Simulation summary

Task: estimate the r2SCAN result for the LaPt5 (10-10) surface (P6/mmm, hexagonal).
Answer: workfunction 3.3 eV

Task: estimate the r2SCAN, with faces that a learned potential relaxed and DFT didn't result for Ba2VS4 (Pnma, orthorhombic).
Answer: E_f (5 nm NP, from slabs relaxed by MLIP, not DFT) -1.786 eV per atom

Task: estimate the r2SCAN result for the Y2HgO4 (001) surface (C2/m, monoclinic).
Answer: surface energy γ 0.6 J/m^2

Task: estimate the r2SCAN+rVV10 result for the (021) surface of Rb2HgSe2 (Pbam).
Answer: ionisation energy 4.5 eV

Task: estimate the r2SCAN result for Ca3HgN (Pm-3m).
Answer: net magnetization 0.0 Bohr magnetons per atom

Q: What does HSE06, as a correction to r2SCAN+rVV10 give for the RbBiZnTe3 (130) surface (Cmcm, orthorhombic)?
A: The ionisation energy calculated with HSE06 is 4.79 eV and the electron affinity χ calculated with HSE06 is 3.92 eV.

Task: estimate the r2SCAN+rVV10 result for Dy4AsTe3 (Cmmm, orthorhombic).
Answer: enthalpy of formation -1.7 eV per atom

Task: estimate the r2SCAN result for half-Heusler LiCdP (F-43m, cubic).
Answer: hydrogenic donor binding energy 5.8 meV, effective donor Bohr radius a_D 75.2 Å and effective static dielectric constant seen by a point charge 16.5

Q: What does r2SCAN give for LuNiGa4 (Cmcm, orthorhombic)?
A: The calculated band gap E_g is 0.0 eV.

Q: What does r2SCAN give for Ni3In (Pm-3m, cubic)?
A: The root mean square Fermi velocity is 3.93 10⁵ m/s, the plasma frequency ω_p along a is 4.52 eV, the plasma frequency for light polarized along b is 4.52 eV and the plasma frequency for light polarized along c is 4.52 eV.

Q: What does r2SCAN give for O at an interstitial site (O_i) in hexagonal magnesium boron nitride (remark: may include the filling of a band)?
A: The E_b of one added O atom is -0.03 eV.

Q: What does r2SCAN+rVV10 give for Pb15MnS48 (P1, triclinic) (anion: S)?
A: The hydrolysis reaction energy ΔE for H2S generation is 0.14 eV per H₂O.